compound	space group	case	theory	remark	isotropic ²⁷Al hyperfine coupling a [MHz]	axial ²⁷Al hyperfine coupling b (A∥ = a + 2b) [MHz]
corundum (Al₂O₃)	-	interstitial Ta, charge +1, spin 1, about S6 symmetry, nucleus: Al with 6 O at 1.79 to 2.23 Å, 2.3 Å from the atom with the most spin, mean of 2 alike	r²SCAN on HSE06 geometries	the isotropic part lacks core polarization	-26.1	0.24
wurtzite AlN	P6₃mc	C atom occupying a N lattice site next to a S atom occupying a N lattice site, charge +1, spin 1/2, about Cs symmetry, nucleus: Al with 3 N at 1.88 to 1.90 Å and 1 C at 1.94 Å, 1.94 Å from the atom with the most spin, mean of 2 alike	r²SCAN on HSE06 geometries	the isotropic part lacks core polarization	-29.3	0.42